With r2SCAN molecular dynamics, we obtain for the recoil ejection of Ge from the surface of (2×1)-reconstructed germanium (100) surface with one hydrogen atom bonded to each dimer atom (kick along the outward normal to the Ge atom, which has 4 Ge-Ge bonds to the surface and lies 2.72 Å below the highest atom, 1.28 nm² cell at 0 K, one trajectory after a recoil of 10.96 eV) a force pulling the Ge atom back toward the surface at 90.62 fs of 1.56 eV/Å, a force pulling the Ge atom back toward the surface at 108.22 fs of 1.50 eV/Å, a force pulling the Ge atom back toward the surface at 130.22 fs of 1.28 eV/Å, a force pulling the Ge atom back toward the surface at 154.42 fs of 0.91 eV/Å, a force pulling the Ge atom back toward the surface at 185.22 fs of 0.72 eV/Å and a force pulling the Ge atom back toward the surface at 222.62 fs of 0.46 eV/Å.